Simulation summary

| Crystal | Method | Band offset VBM(film) − VBM(substrate) [eV] | Band offset CBM(film) − CBM(substrate) [eV] |
|---|---|---|---|
| CaMoO₄(112)/CaWO₄(112) heterojunction, lattice match 3 | r2SCAN+rVV10 with HSE06 band edges | -0.0990 | -0.860 |